- BaNb2O6 (R3m): DD-r²SCANH with spin-orbit coupling DD-r²SCANH Eg(min. direct) − Eg(fundamental) 0.05 eV